Calculated properties

With r²SCAN+rVV10, we obtain for Na<sub>2</sub>Li<sub>2</sub>SrBi<sub>2</sub> [R-3m] a modulus of rigidity (G) of 22 GPa and a Young's modulus of 51 GPa.
With r2SCAN, we obtain for Ca3Co2O7 [Cmc21] a modulus of rigidity (G) of 70 GPa and a Young's modulus of 184 GPa.
Calculations on MgPo [P6<sub>3</sub>mc] with r²SCAN+rVV10 yield a modulus of rigidity (G) of 11 GPa and a Young's modulus of 29 GPa.
Calculations on Bi<sub>5</sub>V<sub>3</sub>O<sub>15</sub> [P1] with r²SCAN+U yield a modulus of rigidity (G) of 34 GPa and a Young's modulus of 85 GPa.
With r2SCAN, we obtain for Pd<sub>7</sub>Te<sub>3</sub> [C2/m] a modulus of rigidity (G) of 24 GPa and a Young's modulus of 66 GPa.
Calculations on AlTaO4 [I41md] with r2SCAN yield a modulus of rigidity (G) of 129 GPa and a Young's modulus of 328 GPa.
Calculations on LiFe<sub>2</sub>Rh<sub>3</sub>O<sub>8</sub> [R-3m] with r²SCAN+U yield a modulus of rigidity (G) of 63 GPa and a Young's modulus of 170 GPa.
Calculations on AlNbO<sub>4</sub> [I4<sub>1</sub>md] with r2SCAN yield a modulus of rigidity (G) of 118 GPa and a Young's modulus of 302 GPa.